DFT results

rhombohedral CdHg2S2Se (space group R3m), -1.5% biaxial strain in the (0001) plane | r2SCAN | perpendicular strain ε⊥ along the (0001) normal 1.385 %
trigonal HfW2O8 (space group P-3m1), +1% biaxial strain in the (0001) plane | rev-vdW-DF2 | perpendicular strain ε⊥ along the (0001) normal -3.449 %